Computed values

Formula & Symmetry & Case & Method & Remark & Result \\
\hline
ZnAlBO$_{4}$ & I$\bar{4}$ & -1.6% biaxial strain in the (001) plane & vdW-DF3-opt1 & - & calculated band gap 4.1 eV \\
ScInW$_{2}$O$_{8}$ & P$\bar{3}$m1 & - & DFT (LDA) & doubtful & hole mass (harmonic mean over directions) 1.650 m_e \\